Computed values

Compound & Symmetry & System & Method & Remark & Result \\
\hline
reaction Hf(CH3O)(MeCp)* → Hf(CH3O)* + (MeCp)* on Hf/N-terminated HfN(100) & - & - & r2SCAN+rVV10//rev-vdW-DF2 & this method puts whole depositions too far uphill & ΔE_r (each adsorbed species calculated separately) 1.36 eV \\
single Ge interstitial in H-free a-SiOC containing 9% C & - & charge state +2, ground-state site in each structural model, averaged over models & r2SCAN & this method missed its lab check; the glass is a bond-switching model & shortest Ge–X distance (X = any atom) 1.77 Å \\
V monomer on Pt(100) & - & - & transition-state theory on RPBE with r2SCAN+rVV10's prefactor & the same calculation in r2SCAN+rVV10 missed its lab check on barriers; functionals disagree on its spin; the prefactor is assumed, and may be tenfold off; only a scale, as the barrier is under 3 kT & adatom-surface atom exchange rate per path at 25 °C 4.3e+11 s⁻¹; adatom-surface atom exchange rate per path at 100 °C 7.2e+11 s⁻¹; adatom-surface atom exchange rate per path at 250 °C 1.3e+12 s⁻¹; adatom-surface atom exchange rate per path at 400 °C 1.8e+12 s⁻¹ \\
Ruddlesden-Popper Sr5Ti4O13 with 1 Zr for Ti in 2 formula units & - & stress-free, space group P1, the ideal Ruddlesden-Popper cell's axes a ≤ b, single domain at 0 K and fixed strain & PBEsol & the same calculation in r2SCAN+rVV10 missed its lab check; functionals disagree on whether it's polar; the cell is polar, so this may be a frozen ferroelectric's response & orientationally averaged static dielectric constant 220; static dielectric constant ε_0 in the a direction 299; static κ along the b axis 302; static relative permittivity along the c axis 59.7 \\
amorphous In2O3 & - & O atom (bonded to 4 In; 2.61 Å from the defect) at interstitial H (charge +1; as a hydroxyl; nearest metals In at 2.5 Å, In at 2.6 Å, In at 2.7 Å, In at 2.8 Å and In at 3.0 Å) & r2SCAN & not checked against measurements; a learned potential made the glass; without the cell's charged background, about 0.2 eV higher per unit of positive charge; with the core hole its sign may differ & initial-state O 1s core-level binding energy shift relative to the O average in the defect-free film 0.06 eV; O 1s binding energy shift without final-state effects, relative to the same atom in the absence of the defect 0.11 eV \\
wurtzite gallium nitride & - & (Cd_Ga–Fe_Ga) defect complex, charge -1, spin 5/2, about Cs symmetry, nucleus: Ga with 4 N at 1.90 to 1.95 Å, 3.24 Å from the atom with the most spin, mean of 2 alike & DD-PBE0 on HSE06 geometries & the isotropic part lacks core polarization & ⁶⁹Ga isotropic hyperfine coupling 6.47 MHz; anisotropic part (A∥ − a_iso)/2 of the ⁶⁹Ga hyperfine interaction 0.89 MHz \\
β-Si3N4(0001) with NH2 at 6.0 × 10¹⁴ cm⁻² and NH at 6.0 × 10¹⁴ cm⁻² & - & reaction N-H* + Ga(NMe2)3 → N-Ga(NMe2)2* + HNMe2 (first ligand exchange), simulation box cross-sectional area: 1.50 nm2 & r2SCAN+rVV10 & - & post-reaction bond distance R(Ga-N) of the newly formed bond 1.81 Å \\
alpha-alumina & - & (N_O–Zn_Al) defect complex, charge +1, spin 1/2, about C1 symmetry, nucleus: O with 1 N at 1.42 Å, 1 Zn at 1.97 Å and 2 Al at 1.99 to 2.16 Å, 1.42 Å from the atom with the most spin & HSE06 & this charge is never the stable one & Fermi contact hyperfine coupling a_iso of ¹⁷O -14.3 MHz; axial component of the ¹⁷O hyperfine tensor, (A∥ − A_iso)/2 -23.3 MHz; ¹⁷O quadrupole coupling constant -12.5 MHz; EFG asymmetry parameter η 0.50; spin density integrated over the atom's Voronoi cell 0.114 electrons; integrated s spin density inside the atomic PAW sphere 0.002 electrons \\
the aqueous cleavage of the Ge-O bond of Ge(OH)3-OGe(OH)3 (a cluster model of GeO2) by H3PO4 & - & 1 further explicit water, etchant at 1 mol/L, associative path & PBE0-D3(BJ)/SMD//B3LYP-D4 & this method missed its lab check & relative free energy of the product complex (PC) at 25 °C, with the sum of the isolated reactants set to zero -0.3 kJ/mol \\
Pd in place of one Rh atom 0.7 Å below the stepped Rh(211) surface & - & - & BEEF-vdW on rescaled rev-vdW-DF2 geometries & the same calculation in rev-vdW-DF2 missed its lab check on pure metals & substitutional formation energy E_form (Pd supplied by solid palladium, Rh removed to solid rhodium) -0.09 eV; segregation energy relative to the equivalent site 4.5 Å below the surface (negative if this site is favored) -0.41 eV \\
amorphous SiO2 surface carrying 4.1 × 10¹⁴ OH/cm² & - & band of the O-C stretch of CH3 bonded to O (mixed with the Si-O stretch of O bonded to C and Si; the higher in wavenumber of 2 such; one mode per cell) at the reacting site after the step O-H* + SiPh(OMe)3 → O-SiPh(OMe)2* + MeOH, computational cell 1.5 nm² in area & rev-vdW-DF2 & such values missed their lab check in r2SCAN+rVV10; one small patch, and a learned potential made the glass; the product may have lower forms & harmonic wavenumber 1077 1/cm \\
otherwise hydrogen-covered germanium (001)-(2×1) surface & - & reaction SiH3CH3(g) → SiH3* + CH3* (dissociative adsorption; SiH3 goes to the Sn atom and CH3 to the Ge atom) at neighbouring atoms of two dimers in one row (bare Ge and bare Sn), slab model with a 2.56 nm² lateral cell & HSE06-D3(BJ)//r2SCAN+rVV10 with a ωB97M-V cluster correction & not checked against measurements & adsorption energy before reaction, E(adsorbed) − E(separated) -0.60 eV; energy change on going from the separated reactants to the product -1.63 eV \\
zinc blende gallium arsenide & - & (Zn_Ga–V_As) defect complex, overall spin moment 1 μB when the defect charge is -1, 0 μB when it is -2 & HISS & one charge is never the lowest (negative U); such values missed their lab check & E_opt (vertical), electron photoionization to the conduction band from charge -2 0.98 eV; vertical photoluminescence energy for hole capture at charge -2 0.74 eV \\
HZO (HfZrO4) & Pc & (C_O–Mg_Hf) defect complex, polar orthorhombic phase, Hf and Zr in alternate (001) planes, charge -1, spin 1/2, on the O site with 2 Hf and 1 Zr at a mean 2.11 Å, about C1 symmetry, nucleus: Zr with 7 O at 2.02 to 2.28 Å and 1 C at 2.54 Å, 2.54 Å from the atom with the most spin & r2SCAN on HSE06 geometries & the isotropic part lacks core polarization; in a test radical the isotropic part was over 25% off the all-electron value & ⁹¹Zr anisotropic hyperfine coupling constant b (A∥ = a + 2b) -1.19 MHz \\
In-Ga-O in the amorphous phase (In:Ga at. ratio 3:1) & - & In atom (bonded to 6 O at 2.10 to 2.36 Å) (the 2nd highest in coupling of 3 such), defect-free quenched configuration #8 & r2SCAN with semicore states & such values missed their lab check, which had only other elements; a learned potential made the glass & ¹¹⁵In quadrupolar coupling constant C_Q -205 MHz \\
Ga-Zn-O in the amorphous phase (Ga:Zn at. ratio 1:2) & - & O atom (bonded to 4 Zn; 3.96 Å from the defect) at an O vacancy (charge +2; the missing O was bonded to 1 Ga and 2 Zn; nearest metals Zn at 2.1 Å, Zn at 2.1 Å, Ga at 2.5 Å, Zn at 2.9 Å and Zn at 3.3 Å) & HSE06 on r2SCAN geometries & such values missed their lab check; a learned potential made the glass; includes a lasting rearrangement of the glass & C_Q(¹⁷O) -2.62 MHz \\
a C dangling bond (backed by three Si) near the interface of SiO2 on the polar faces of 4H-SiC & - & 0.8 Å into the 4H-SiC from interface 2, the C face, (000-1), of 4H-SiC against SiO2, total charge -1, reaction: C-H + H in a bond of the channel → bare C + H2 & HSE06 & one path at one site in one model; the bonds that change differ from those named; more than one step, with one saddle converged; only one step of a longer route, starting from an intermediate; the bond breaks after this top; this method missed its lab check & E_TS − E_IS 3.58 eV; reverse activation energy 2.12 eV \\
In-Zn-O in the amorphous phase (In:Zn at. ratio 2:1) & - & In atom (bonded to 5 O; to 6 O without the defect; 2.71 Å from the defect) at an O vacancy with one H 2.8 Å away (charge -1; as H on metal; the missing O was bonded to 3 In; the metals nearest to the vacant site are In at 1.4 Å, Zn at 2.0 Å, Zn at 2.4 Å, In at 2.5 Å and Zn at 3.2 Å) & LAK on r2SCAN geometries & such values missed their lab check, which had only other elements; a learned potential made the glass; the structure isn't a minimum in HSE06; it may ionize in a larger cell; metals trap two of the electrons, and in HSE06 such forms are almost never as stable as charge +1; the sign means little, as η is near 1 & ¹¹⁵In quadrupolar coupling constant C_Q -228 MHz \\
bare 4H-SiC(11-20) & - & Cl atom (bonded to Si of the surface) of reacted SiH2Cl2 (split into ClH2Si (on C and Si) and Cl (on Si)), adsorbed at a surface density of 0.93 × 10¹⁴ per cm² & r2SCAN on r2SCAN+rVV10 geometries & other products may be lower & atoms-in-molecules (AIM) charge on Cl in the ground state -0.78 e; Bader charge on core-ionised Cl, counting the hole's positive charge -0.02 e; ΔN_Bader of the adsorbate (core-hole state minus ground state, overestimates charge transfer) 0.22 \\
reaction Al(acac)I2* → AlI2* + acac* on Al/Cu-terminated η2-CuAl(001) (axes b < c < a) & - & acac: acetylacetonate & rev-vdW-DF2 & this method missed its lab check & energy barrier for the surface reaction from the adsorbed initial state 0.81 eV; apparent activation barrier, referenced to the gas-phase reactant -1.56 eV \\
reactant complex for gas-phase abstraction from Al(CH3)2Cl by atomic oxygen to give Al(CH2)(CH3)Cl and OH & - & total spin 1 & ωB97M-V//ωB97X-D3(BJ) & not checked against measurements & 298 K enthalpy referenced to the isolated reactants -144.0 kJ/mol \\
γ-InSe (R3m) with Cl on 2% of the Se sites (3.4×10²⁰ cm⁻³) & - & bulk layered crystal, periodic array of neutral dopants, site beside 3 In (in its layer's upper half, along z), at the undoped r2SCAN+rVV10 lattice, no spin-orbit coupling & LAK on r2SCAN+rVV10 geometries & not checked against measurements & number of free electrons per dopant atom 1 \\
Ge(100)-(2×1):H with one H per dimer atom & - & etch step (*Ge)GeH3 + *Ge-H → *Ge + *Ge + GeH4(g) (GeH4 leaving, with a neighbour's H; once the site has reacted with 2 H2), simulation box with 1.28 nm² in-plane area & transition-state theory on HSE06-D3(BJ)//r2SCAN+rVV10 with a ωB97M-V cluster correction & r2SCAN+rVV10 missed its lab check on barriers & log10 rate constant for passage through the transition state (s⁻¹, T = 25 °C) -13.0; log10 rate constant for passage through the transition state (s⁻¹, T = 250 °C) -1.5; log10 rate constant for passage through the transition state (s⁻¹, T = 600 °C) 4.7 \\
Si(110) with a single hydrogen atom chemisorbed on each first-layer silicon atom & - & etch step (*Si)(*SiH)SiH2 → the surface without it + SiH2(g) (SiH2 leaving; once the site has reacted with 1 H2), simulation box with 1.25 nm² in-plane area & r2SCAN+rVV10 & this method missed its lab check on desorption & reaction energy E_rxn with the separated products as the final state 3.40 eV \\